Computed values

Q: What does DFT (LDA) give for KRbSn2O3 [R-3m] (+1.6% biaxial strain in the (0001) plane)?
A: The elastic strain energy is 3.246 meV per atom and the mean in-plane stress σ_∥ (positive = tensile) is 1.721 GPa.

Task: estimate the PET-OMAD-S (machine-learned potential) result for Sn5Si7 [Cm, No. 8] ((001) biaxial strain, ε = -1%).
Answer: elastic strain energy 1.810 meV per atom and mean in-plane stress σ_∥ (positive = tensile) -1.155 GPa

Task: estimate the PET-OMAD-S+D3(BJ) (machine-learned potential) result for ordered Ga0.75Al0.25P0.75Sb0.25 [P3m1, No. 156] ((10-10) biaxial strain, ε = +3%).
Answer: elastic strain energy 16.36 meV per atom and mean in-plane stress σ_∥ (positive = tensile) 3.972 GPa

Task: estimate the MACE-MPA-0 (machine-learned potential) result for NbPb2ScO6 [Pmm2, No. 25] (under uniaxial strain of +0.8% in the [010] direction).
Answer: elastic strain energy 0.417 meV per atom and applied uniaxial stress (σ > 0 for tension) 1.157 GPa

Q: What does DFT-PBEsol give for gamma-AlH3 (-4.5% biaxial strain in (010), no Poisson relaxation)?
A: The elastic strain energy is 13.32 meV per atom and the mean in-plane stress σ_∥ (positive = tensile) is -5.281 GPa.

Q: What does PET-OMat-S (machine-learned potential) give for Zn2SnGeN4 [Pc] (-1.5% biaxial strain in the (010) plane, other dimensions held)?
A: The elastic strain energy is 6.428 meV per atom and the mean in-plane stress σ_∥ (positive = tensile) is -5.482 GPa.

Task: estimate the DFT (LDA) result for AlW3C2 [P63/mmc, No. 194] ((0001) biaxial strain, ε = +2.25%) (remark: doubtful).
Answer: elastic strain energy 16.04 meV per atom

Q: What does PET-OMat-S (machine-learned potential) give for Al7Cu [C2/m, No. 12] ((001) biaxial strain, ε = -2.4%)?
A: The elastic strain energy is 6.750 meV per atom and the mean in-plane stress σ_∥ (positive = tensile) is -3.152 GPa.

Q: What does EAM (force field) give for D023 Al3Zr ((001) biaxial strain, ε = -2%)?
A: The elastic strain energy is 2.147 meV per atom and the mean in-plane stress σ_∥ (positive = tensile) is -1.121 GPa.

Q: What does GFN1-xTB (tight binding) give for orthorhombic NiSi [Pnma, No. 62] ((001) biaxial strain, ε = +1%) (remark: doubtful: it relaxed to a cell whose proportions differ from the given one's by over 8%)?
A: The elastic strain energy is 0.611 meV per atom and the mean in-plane stress σ_∥ (positive = tensile) is 1.137 GPa.

Q: What does SevenNet-l3i5 (machine-learned potential) give for rhombohedral CsGeCl3 [R3m] (-0.75% uniaxial strain along [1-100])?
A: The elastic strain energy is 0.085 meV per atom and the applied uniaxial stress (σ > 0 for tension) is -0.108 GPa.

Q: What does PET-MAD-S 1.6 (machine-learned potential) give for In2BSb3 [Imm2, No. 44] (under uniaxial strain of -1.2% in the [001] direction)?
A: The elastic strain energy is 0.677 meV per atom and the applied uniaxial stress (σ > 0 for tension) is -0.668 GPa.